Computed values

KCoTiO4 (I-4, #82) by HSE06 → magnitude of the largest Co magnetic moment within atomic spheres 2.92 Bohr magnetons, magnitude of the largest O magnetic moment within atomic spheres 0.15 Bohr magnetons
Ba2Sr6RhIr (Fm-3m, #225), 193Ir Mössbauer spectrum by r²SCAN → ΔE_Q(Ir) 0.00 mm/s